Calculated properties

| Formula | Space group | System | Theory | Remark | Result |
|---|---|---|---|---|---|
| diamond cubic Si | Fd-3m | Cr on Si's site, charge -1, spin 3/2, about C3v symmetry, nucleus: Si with 4 Si at 2.33 to 2.36 Å, 4.01 Å from the atom with the most spin, mean of 3 alike | PBEsol on HSE06 geometries | - | net spin on the atom (in its Voronoi cell) 0.010 electrons |
| low quartz (SiO2) | - | Cu–N complex (Cu_i–N_O), charge +1, spin 1/2, about C1 symmetry, nucleus: Si with 3 O at 1.60 to 1.64 Å and 1 N at 1.68 Å, 2.77 Å from the atom with the most spin, mean of 2 alike | PBEsol on HSE06 geometries | - | net spin on the atom (in its Voronoi cell) 0.005 electrons |
| beta-Si3N4 | - | H–Ge complex (H_i–Ge_Si), charge 0, spin 1/2, about Cs symmetry, nucleus: Si with 4 N at 1.71 to 1.77 Å, 2.77 Å from the atom with the most spin, mean of 2 alike | DD-PBE0 on HSE06 geometries | this charge is never the stable one | net spin on the atom (in its Voronoi cell) 0.002 electrons |
| aluminum nitride (AlN) | - | N-on-Al antisite defect (N_Al), charge +3, spin 1/2, about Cs symmetry, nucleus: Al with 4 N at 1.88 to 1.91 Å, 4.77 Å from the atom with the most spin, mean of 2 alike | DD-PBE0 on HSE06 geometries | - | net spin on the atom (in its Voronoi cell) 0.000 electrons |
| 3C-SiC | - | Si vacancy (V_Si), 3C polytype, charge +1, spin 1/2, about C2v symmetry, nucleus: Si with 4 C at 1.86 to 1.90 Å, 3.72 Å from the atom with the most spin, mean of 4 alike | DD-PBE0 on HSE06 geometries | a lower, rearranged state exists; the state is in doubt; may be spin-contaminated | net spin on the atom (in its Voronoi cell) -0.004 electrons |
| monoclinic HfO2 | - | Ti dopant on a Hf site (Ti_Hf), charge -1, spin 1/2, about C1 symmetry, nucleus: Hf with 7 O at 2.05 to 2.26 Å, 3.4 Å from the atom with the most spin | r2SCAN on HSE06 geometries | - | net spin on the atom (in its Voronoi cell) 0.004 electrons |
| gallium phosphide (GaP) | - | Ga self-interstitial (Ga_i), charge 0, spin 1/2, about Cs symmetry, nucleus: Ga with 4 P at 2.33 to 2.38 Å, 2.93 Å from the atom with the most spin | r2SCAN on HSE06 geometries | this charge is never the stable one; the state is in doubt | net spin on the atom (in its Voronoi cell) 0.019 electrons |
| sinoite (Si2N2O) | - | H–B complex (H_i–B_Si), charge +1, spin 1/2, about C1 symmetry, nucleus: Si with 1 O at 1.61 Å and 3 N at 1.69 to 1.80 Å, 1.8 Å from the atom with the most spin | DD-PBE0 on HSE06 geometries | - | net spin on the atom (in its Voronoi cell) -0.003 electrons |
| rutile SnO2 | - | Ga dopant on a Sn site (Ga_Sn), charge +1, spin 1, about C2v symmetry, nucleus: Sn with 6 O at 2.02 to 2.19 Å, 2.19 Å from the atom with the most spin, mean of 2 alike | r2SCAN on HSE06 geometries | - | net spin on the atom (in its Voronoi cell) -0.007 electrons |
| indium gallium zinc oxide (InGaZnO4) | P2/m, No. 10 | vacancy–W complex (V_Ga–W_In), Ga and Zn ordered in rows, charge +2, spin 1, on the In site with 6 O at a mean 2.19 Å, about C1 symmetry, nucleus: Zn with 4 O at 1.92 to 2.00 Å, 4.09 Å from the atom with the most spin | r2SCAN on HSE06 geometries | - | net spin on the atom (in its Voronoi cell) 0.036 electrons |
| hexagonal La2O3 | P-3m1, No. 164 | oxygen divacancy (V_O–V_O), charge -3, spin 3/2, on the O site with 4 La at a mean 2.39 Å and the O site with 4 La at a mean 2.39 Å, about C2h symmetry, nucleus: La with 6 O at 2.37 to 2.84 Å, 3.72 Å from the atom with the most spin, mean of 4 alike | PBEsol on HSE06 geometries | the ground state is unsure | net spin on the atom (in its Voronoi cell) 0.177 electrons |
| C | Fd-3m, No. 227 | substitutional O (O_C), charge -1, spin 1/2, about Cs symmetry, nucleus: C with 4 C at 1.53 to 1.55 Å, 2.32 Å from the atom with the most spin, mean of 2 alike | r2SCAN on HSE06 geometries | - | net spin on the atom (in its Voronoi cell) 0.033 electrons |
| gallium nitride (GaN) | - | interstitial Ni (Ni_i), charge +1, spin 1/2, about Cs symmetry, nucleus: Ga with 4 N at 1.90 to 2.10 Å and 1 Ni at 2.31 Å, 2.31 Å from the atom with the most spin, mean of 2 alike | HSE06 | - | net spin on the atom (in its Voronoi cell) -0.002 electrons; net s spin on the atom (in its PAW sphere) -0.002 electrons; net p spin on the atom (in its PAW sphere) -0.002 electrons; net d spin on the atom (in its PAW sphere) 0.002 electrons |